1. InGaPSb (Pmm2), under biaxial strain of +3% in the (100) plane: DFT-r2SCAN first-shell Ga bond distance (max.) 2.685 Å, strain perpendicular to the (100) plane -1.573 %
2. 4H-SnS2, under biaxial strain of +3% in the (0001) plane: r²SCAN+D3(BJ) calculated min. direct gap 1.622 eV; vs experiment: unstrained SnS2 (CdI2 type, P-3m1): smallest direct gap = 2.88 eV (single crystal, forbidden direct transitions, optical absorption)
3. CsRbNaAlH6 (F-43m), +1% biaxial (001) strain at constant perpendicular cell length: DFT-r2SCAN lowest optical phonon frequency at Γ (imaginary shown as negative) 82.95 cm^-1, one-third of the trace of the high-frequency dielectric tensor 3.260, directionally averaged long-wavelength refractive index 1.806, birefringence (ne − no) -0.003
4. Al2Ga2N3P (Cm): HISS calculated E_gap 1.71 eV
5. MnFe2S4 (C2/m): DFT-HSE06 (remark: doubtful: the cells may be in different spin or electronic states, so their differences needn't come from the stated change) maximum site-projected spin moment 2.285 μ_B
6. Al3GaSb2Bi2 (Fmm2), -1% uniaxial strain along [010]: revTPSS calculated E_gap 0.27 eV
7. TiCo4Ag3 (I4/mmm): SOGGA V/N 13.1 A^3/atom
8. GaVO4 (C2/m): G0W0+BSE binding energy of the first direct exciton 1.036 eV, lowest bright exciton energy 3.752 eV, n(589 nm) with excitonic effects 2.244
9. MoTiAl2 (P4/mmm): DFT-HSE06 formation energy per atom -0.35 eV/atom
10. InGaY4P6 (Cm): DFT-PBEsol formation energy per atom -0.86 eV/atom
11. Cd3SSeTe (Imm2): DFT-PBEsol harmonic mean of the directional hole effective masses 0.148 mₑ, modulus of rigidity (Hill average) 15.21 GPa, Young's modulus (Voigt–Reuss–Hill average) 41.48 GPa, Poisson's ratio (Hill) 0.363, longitudinal wave speed cL in a polycrystal 3.577 km/s
12. CaCdSn2P4 (I-4): DFT-r2SCAN V/N 27.3 A^3/atom
13. Ti3Ni2PdGe3 (Amm2): DFT-PBEsol V/N 14.1 A^3/atom
14. BaPd2Pt2Ag (Imm2): DFT-HSE06 formation energy per atom -0.41 eV/atom
15. NbRhAg2 (P4/mmm): PET-OMAD-S (machine-learned potential) lowest optical phonon frequency at Γ (imaginary shown as negative) 84.06 cm^-1
16. B3AlNSb3 (R3m): DFT-HSE06 formation energy per atom 0.69 eV/atom